When NdSc₃Zr₄O₁₄ (R3̄m, #166) is calculated with r2SCAN, the formation energy is -3.58 eV/atom.

We ran r2SCAN+rVV10 on CeB₄ (P4/mbm, #127) and found that its net magnetic moment is 0.03 μB/atom.

We ran r2SCAN on the (011̄1) surface of Na₈Tl₇Ni₈SbF₄₈ (P3, #143) and found that its surface energy is 0.42 J/m2.

When Ac2Ru (Pnma) is calculated with r2SCAN, the density is 8.47 g/cm³, the energy above competing phases is -24 meV/atom, the cohesive energy is 4.66 eV/atom and the states at Fermi level is 0.35 per eV per atom.

When WCo₇ (P6̄m2, #187) is calculated with r2SCAN, the formation energy is 0.16 eV/atom.

We ran r2SCAN on the (011̄2) surface of Rh₄AlGe₃ (R3, #146) and found that its surface energy is 1.43 J/m2.

As measured, HfO2 (PbCl2 type, Pnma) has a bulk modulus of 340 GPa. When HfO2 (Pbcn) is calculated with r2SCAN, the bulk modulus is 191 GPa.

When V₄Fe₅Zn (P4/mmm, #123) is calculated with r2SCAN, the theoretical band gap is 0.00 eV.

When Ag₃SbS₄ (Pmn2₁, #31) is calculated with r2SCAN with spin-orbit coupling, the spin splitting at the conduction edge in r2SCAN is 0.000 meV, the linear coefficient of the conduction edge's spin splitting in r2SCAN is 0.07 eV Å, the share of Rashba's pattern in the conduction edge's spins in r2SCAN is 82 %, the share of the conduction edge's spins on one axis in r2SCAN is 89 %, the overall share of the conduction edge's spins on one axis in r2SCAN is 89 % and the valley splitting of the valence edge in r2SCAN is 0.000 meV.

We ran an optimally tuned hybrid (PBE-based, with a spin-orbit correction) on MgTe (F-43m) and found that its theoretical excess of the least direct gap over the band gap, by the optimally tuned hybrid is 0.00 eV.

We ran the study of a defect (r2SCAN+rVV10, against HSE06's band edges) on interstitial H in Bi2Se3 (C2/m) and found that its defect's formation energy in mid-gap, under the growth that favours it is 0.56 eV.

When inverse spinel NiAl₂O₄ (Imma, #74) is calculated with r2SCAN+U, the bulk modulus is 208 GPa.